Q: What does GGA-PBEsol give for antiperovskite Mg3NAs (#221)?
A: The formation energy is -0.81 eV per atom.

Task: estimate the evGW@r²SCAN result for HfLiRbF6 (#149).
Answer: calculated band gap 12.60 eV

Task: estimate the DFT-LDA result for WAlInO6 (#163) (remark: doubtful: it includes the strain energy of another functional's geometry).
Answer: formation energy -2.59 eV per atom

Experimentally, ZnSe (P63mc) has a band gap of 2.83 eV (wurtzite, 300 K, direct).
Q: What does DD-RSH-CAM give for wurtzite ZnSe (P63mc)?
A: The calculated band gap is 2.90 eV.